Computed values

We ran hybrid DFT (HSE06) on F on O's site next to Li on Zn's site in InGaZnO4 (P2/m) (with its cations ordered, in its lowest form at each charge) (remark: the supercell may bias an open shell's anisotropy; a charge isn't stable at this strain; not checked against measurements) and found that its transition level above the valence band top at -2% biaxial strain in the (001) plane (+2/+1) is 0.237 eV and its transition level above the valence band top at +2% biaxial strain in the (001) plane (+2/+1) is -0.054 eV.
When the reaction Hthd → thd* + H* (by O-H scission, opening one of the surface's Si-O bonds; Hthd = 2,2,6,6-tetramethyl-3,5-heptanedione (enol)) on a-SiO2 with an OH site density of 4.1 sites/nm² (1.45 nm² surface unit cell) is calculated with r²SCAN+rVV10 (remark: not checked against measurements; one patch of a glass that a learned potential made; the slab has a lower form), the reaction energy (from the separated reactants to the adsorbed products, with the surface annealed) is -0.61 eV.
We ran RPBE//rev-vdW-DF2 on the reaction Ru(C6H6)(chd)* → Ru(chd)* + C6H6* on Ru(0001) precovered with 1.3 chd per nm² (1.59 nm² cell, chd: 1,3-cyclohexadiene) (remark: the search may have missed a lower arrangement of the layer; the path may rise further; only an estimate, as no saddle converged; the reactant is unbound in this method, so this means little) and found that its activation barrier from the adsorbed reactant is 1.28 eV.
We ran PBEsol ΔSCF on r²SCAN geometries on the Rh interstitial in monoclinic HfO2 (P2_1/c) (charge +3, atom: Rh with 6 O at 2.01 to 2.16 Å and 2 Hf at 2.59 Å, part of the defect) (remark: such values missed their lab check, which had only other elements; less sure, as charge may have moved towards the hole) and found that its core-level Rh 3d binding-energy shift (relative to Rh on Hf's site at charge -1) is 1.79 eV.
When the reaction ZrCl4 → ZrCl3* + Cl* on bare W(110) (1.13 nm² cell, gas at 10 Pa) is calculated with transition-state theory on rev-vdW-DF2//r²SCAN+rVV10 (remark: this method missed its lab check on sticking probabilities; no saddle was found; the adsorbed molecule has a nearly broken bond), the log10 of the forward rate per site in s⁻¹, ignoring the reverse reaction (250 °C) is 4.2.